DFT results

At the r²SCAN+rVV10 level, orthorhombic gold difluoride (Immm) shows an Au RMS displacement per axis at 298 K of 0.119 angstrom and a F RMS displacement per axis at 298 K of 0.139 angstrom.
At the r2SCAN meta-GGA level, trigonal BaPdWO6 (P312) shows a centroid of the Ba-projected phonon DOS of 89 cm-1, a centroid of the Pd-projected phonon DOS of 254 cm-1, a centroid of the W-projected phonon DOS of 171 cm-1 and a centroid of the O-projected phonon DOS of 444 cm-1.